{"formula": "a-InGaZnO (In:Ga:Zn = 5:1:3)", "case": "O atom (bonded to 2 In and 1 Ga at 1.83 to 2.21 Å), pristine structure from quench run 3", "xc": "r²SCAN with semicore states", "remark": "such values missed their lab check; a learned potential made the glass", "quadrupole coupling C_Q of ¹⁷O [MHz]": 2.56}
{"formula": "underdense amorphous InGaZnO₄ of density 5.24 g/cm³", "case": "O atom (bonded to 1 In, 1 Ga and 2 Zn; 3.59 Å from the defect) at interstitial H (charge +1; as a hydroxyl; nearest metals Ga at 2.4 Å, Zn at 2.7 Å, Zn at 2.9 Å, Zn at 2.9 Å and Ga at 3.1 Å)", "xc": "r2SCAN", "remark": "such values missed their lab check; a learned potential made the glass; the sign means little, as η is near 1", "quadrupole coupling C_Q of ¹⁷O [MHz]": 3.58, "field-gradient asymmetry η": 0.90}
{"formula": "a-InGaZnO (In:Ga:Zn = 1:4:1)", "case": "O atom (bonded to 3 Ga; 2.95 Å from the defect) at an O vacancy holding one H (charge -1; as H on metal; the missing O was bonded to 3 Ga; nearest metals Ga at 1.8 Å, Ga at 2.0 Å, Ga at 2.3 Å, In at 2.8 Å and Ga at 2.9 Å)", "xc": "LAK on r²SCAN geometries", "remark": "such values missed their lab check; a learned potential made the glass; metals trap two of the electrons, and in HSE06 such forms are almost never as stable as charge +1; includes a lasting rearrangement of the glass", "quadrupole coupling C_Q of ¹⁷O [MHz]": 5.44}
{"formula": "amorphous oxide of In and Zn in the atomic ratio 1:3", "case": "O atom (bonded to 4 Zn; 3.85 Å from the defect) at an O vacancy (charge +2; the missing O was bonded to 2 In and 2 Zn; nearest metals In at 2.1 Å, Zn at 2.6 Å, Zn at 2.6 Å, In at 2.7 Å and Zn at 3.2 Å)", "xc": "HSE06 on r²SCAN geometries", "remark": "such values missed their lab check; a learned potential made the glass; includes a lasting rearrangement of the glass", "quadrupole coupling C_Q of ¹⁷O [MHz]": 1.97}
{"formula": "amorphous oxide of In and Ga in the atomic ratio 1:1", "case": "O atom (bonded to 3 In and 1 Ga; 2.94 Å from the defect) at an O vacancy holding one H (charge -1; as H on metal; the missing O was bonded to 1 In and 2 Ga; nearest metals Ga at 1.9 Å, Ga at 2.0 Å, In at 2.2 Å, In at 3.1 Å and Ga at 3.2 Å)", "xc": "LAK on r²SCAN geometries", "remark": "such values missed their lab check; a learned potential made the glass; it may ionize in a larger cell; metals trap two of the electrons, and in HSE06 such forms are almost never as stable as charge +1", "quadrupole coupling C_Q of ¹⁷O [MHz]": 1.96}
{"formula": "amorphous In-Ga-Zn oxide (In:Ga:Zn = 5:1:6)", "case": "O atom (bonded to 1 In and 3 Zn; 3.18 Å from the defect) at interstitial H (charge -1; as H on metal; nearest metals Zn at 1.7 Å, Zn at 1.7 Å, Ga at 2.8 Å, Zn at 3.0 Å and In at 3.1 Å)", "xc": "HSE06 on r²SCAN geometries", "remark": "such values missed their lab check; a learned potential made the glass; usually not the lowest form at this charge", "quadrupole coupling C_Q of ¹⁷O [MHz]": -2.32}
{"formula": "amorphous In-Ga-Zn oxide (In:Ga:Zn = 1:3:2)", "case": "O atom (bonded to 1 Ga and 2 Zn at 1.79 to 1.97 Å), defect-free, quenched sample 7", "xc": "r²SCAN with semicore states", "remark": "such values missed their lab check; a learned potential made the glass", "quadrupole coupling C_Q of ¹⁷O [MHz]": 5.27}
{"formula": "a-InGaZnO (In:Ga:Zn = 3:1:1)", "case": "O atom (bonded to 3 In and 1 Zn at 2.03 to 2.32 Å), pristine structure from quench run 1", "xc": "r²SCAN with semicore states", "remark": "such values missed their lab check; a learned potential made the glass", "quadrupole coupling C_Q of ¹⁷O [MHz]": -2.31}
{"formula": "a-InGaZnO (In:Ga:Zn = 4:2:3)", "case": "O atom (bonded to 2 In and 1 Zn; 3.05 Å from the defect) at an O vacancy (charge 0; the missing O was bonded to 2 In and 2 Zn; nearest metals In at 2.1 Å, Zn at 2.1 Å, Zn at 2.6 Å, In at 3.2 Å and In at 3.5 Å)", "xc": "r2SCAN", "remark": "such values missed their lab check; a learned potential made the glass; it may ionize in a larger cell; includes a lasting rearrangement of the glass", "quadrupole coupling C_Q of ¹⁷O [MHz]": -4.70, "field-gradient asymmetry η": 0.64}
{"formula": "a-InGaZnO (In:Ga:Zn = 4:1:1)", "case": "O atom (neighbours Ga at 1.91 Å (which has 4 O), Zn at 2.04 Å (4 O), In at 2.14 Å (5 O), In at 2.21 Å (6 O); 3.8 Å from the defect) at an O vacancy (charge +2; the missing O was bonded to 2 In, 1 Ga and 1 Zn; nearest metals Ga at 2.3 Å, In at 2.3 Å, In at 2.5 Å, Zn at 2.7 Å and In at 3.6 Å)", "xc": "HSE06 on r²SCAN geometries", "remark": "such values missed their lab check; a learned potential made the glass; includes a lasting rearrangement of the glass", "quadrupole coupling C_Q of ¹⁷O [MHz]": 1.89, "field-gradient asymmetry η": 0.74}
{"formula": "a-InGaZnO (In:Ga:Zn = 2:3:1)", "case": "O atom (bonded to 2 In and 2 Ga; 3.30 Å from the defect) at interstitial H (charge -1; as a hydroxyl; nearest metals Ga at 2.5 Å, In at 2.5 Å, Ga at 2.6 Å, Ga at 3.0 Å and Ga at 3.0 Å)", "xc": "r2SCAN", "remark": "such values missed their lab check; a learned potential made the glass; it may ionize in a larger cell; metals trap two of the electrons, and in HSE06 such forms are almost never as stable as charge +1", "quadrupole coupling C_Q of ¹⁷O [MHz]": 3.77, "field-gradient asymmetry η": 0.75}
{"formula": "amorphous oxide of In and Zn in the atomic ratio 1:1", "case": "O atom (bonded to 3 In and 1 Zn; 3.24 Å from the defect) at an O vacancy (charge 0; the missing O was bonded to 1 In and 3 Zn; nearest metals Zn at 1.5 Å, Zn at 1.7 Å, Zn at 1.7 Å, Zn at 2.7 Å and In at 3.0 Å)", "xc": "r2SCAN", "remark": "such values missed their lab check; a learned potential made the glass; it may ionize in a larger cell; includes a lasting rearrangement of the glass", "quadrupole coupling C_Q of ¹⁷O [MHz]": -2.59, "field-gradient asymmetry η": 0.77}
{"formula": "amorphous oxide of In and Ga in the atomic ratio 2:1", "case": "O atom (bonded to 3 In and 1 Ga; 3.28 Å from the defect) at an O vacancy (charge 0; the missing O was bonded to 4 In; nearest metals In at 1.9 Å, In at 2.1 Å, In at 2.2 Å, In at 2.6 Å and In at 3.6 Å)", "xc": "LAK on r²SCAN geometries", "remark": "such values missed their lab check; a learned potential made the glass; it may ionize in a larger cell", "quadrupole coupling C_Q of ¹⁷O [MHz]": 1.48}
{"formula": "a-InGaZnO (In:Ga:Zn = 1:1:2)", "case": "O atom (bonded to 2 Ga and 1 Zn; 3.62 Å from the defect) at interstitial H (charge -1; as a hydroxyl; nearest metals Ga at 2.5 Å, Zn at 2.8 Å, In at 2.9 Å, Ga at 3.0 Å and Zn at 3.3 Å)", "xc": "r2SCAN", "remark": "such values missed their lab check; a learned potential made the glass; metals trap two of the electrons, and in HSE06 such forms are almost never as stable as charge +1; includes a lasting rearrangement of the glass", "quadrupole coupling C_Q of ¹⁷O [MHz]": 3.90, "field-gradient asymmetry η": 0.32}
{"formula": "a-InGaZnO (In:Ga:Zn = 2:1:1)", "case": "O atom (bonded to 4 In at 2.08 to 2.26 Å), pristine structure from quench run 3", "xc": "r²SCAN with semicore states", "remark": "such values missed their lab check; a learned potential made the glass; the sign means little, as η is near 1", "quadrupole coupling C_Q of ¹⁷O [MHz]": 2.27}